Calculated properties

We ran DFT-PBE on Al3P2As (space group P3m1) (-0.5% strain applied along the [0001] axis) and found that its calculated energy gap is 1.40 eV.